Computed values

According to r²SCAN, NaC (space group Immm) has a relative energy vs. the I41/acd polymorph of -0.340 meV/atom.